Simulation summary

In experiments on unstrained TiCo2Ga (L2_1, Fm-3m), the saturation moment per atom is 0.205 μB. At the LDA level, TiCo2Ga (Fm-3m) (+3% biaxial strain in the (001) plane) shows a magnetic moment per atom of 0.07 Bohr magnetons per atom.

According to MS1, B3 BeTe (+0.75% shear strain between [110] and [001]) has a strain energy of 0.211 meV per atom and a shear stress of 0.403 GPa.

According to HSE, Hf4Nb4InGa (Cmmm) has an E_f of -0.17 eV/atom.

According to CHGNet 0.3.0 (machine-learned potential), silver aluminum selenide (AgAlSe₂) (P3m1, no. 156) (+1.5% uniaxial strain along [1-100]) (remark: doubtful: this method may have relaxed the cell to another structure than the given one) has a strain energy of -20.99 meV per atom and a σ_uniaxial (tensile > 0) of -1.442 GPa.

According to r2SCANh, Al2NP (P3m1) has a calculated band gap of 0.49 eV.

According to r²SCAN, Al₄Sn intermetallic (I4/m, no. 87) has a volume of 18.2 Å3/atom.

According to GGA-PBEsol, ordered BaMgSe₀.₅S₁.₅ (Pmm2, no. 25) (+2% uniaxial strain along [001]) has a total (electronic + ionic) dielectric constant of 14.2.

According to r²SCAN, AuPd3In2 (Amm2) (on the lattice of AuAg3In2) has a mean nearest-neighbour distance of 2.840 Å and an average Pd-site bond length (12 nearest neighbors) of 2.997 Å.

According to vdW-DF-cx, SrMo₂SiGeC (P4mm, no. 99) (remark: doubtful: it includes the strain energy of another functional's geometry) has a SrMo₂Si₂C–SrMo₂Ge₂C mixing energy (P4/mmm endmembers as reference) of -3.226 meV per atom.

According to r2SCAN+SOC, Al₂S₂Se (Cc, no. 9) (remark: doubtful) has an electron effective mass m* of 0.54 m_e.

According to LDA, lithium zinc nitride (Li₄ZnN₂) (R3̄m, no. 166) has an electron effective mass m* of 0.66 m_e.

At the GGA-PBEsol level, yttrium silver gold telluride (Y₂AgAuTe) (P6̄m2, no. 187) (at 3 GPa) shows a N(E) within ~0.2 eV of EF of 0.996 states/eV per atom.

According to GGA-PBEsol, In2GaAlP4 (R3m) has a calculated direct band gap of 0.904 eV.

At the HSE level, lanthanum yttrium oxide (LaYO₃) (P3̄m1, no. 164) (+1% uniaxial strain along [0001]) shows a calculated direct band gap of 5.507 eV.

At the SevenNet-l3i5 (machine-learned potential) level, Mg2Si2PSb2As (C2) shows an E_f of -0.16 eV/atom.

According to LDA, Li2In2Se3Te (C2) has an electron effective mass m* of 0.20 m_e.